Simulation summary

Crystal	Symmetry	System	Method	Remark	Work function [eV]
CaYPt2	-	(110) film, about 10 Å thick (on the ordered crystal's own axes)	HISS	-	3.2
MoVS4	-	I substituting for S (next to 2 Mo and 1 V) in a sheet, 1 in 24	DFT (r2SCAN)	doubtful	5.7
GaIrFe	P-62m	(10-10) face, d_slab = 10.3 Å	DFT (PBEsol)	-	5.0
WTa5	Cmmm	(010) face, d_slab = 13.9 Å	BEEF-vdW	-	5.0
MgIr8	-	(110) film, about 12 Å thick ({100} on the underlying cubic axes)	SG4	-	5.4
B19 RhMo	Pmma	(001) face, d_slab = 9.6 Å	optB88-vdW	-	5.2
YbNi	-	(010) thin film, ~10 Å thick	hybrid DFT (HSE06)	-	3.3
Sc2SiTe	R-3m	(10-10) surface, 6.8 Å film	vdW-DF3-opt1	-	3.4